LaTiRh2Zn in I-4m2
functional: HSE
remark: without LO-TO splitting
highest zone-center phonon frequency: 249 cm⁻¹

monoclinic BeZn$_{3}$Te$_{2}$S$_{2}$ in C2, No. 5
functional: r2SCAN+D3(BJ)
mean electron effective mass: 0.18 electron masses

monoclinic TeI$_{3}$ in Cm, No. 8, on the lattice of TeBr3
functional: LDA
computed band gap: 1.05 eV

rhombohedral ZrSn$_{5}$N$_{8}$ in R$\bar{3}$m, No. 166
functional: GGA-PBEsol
mean electron effective mass: 0.12 electron masses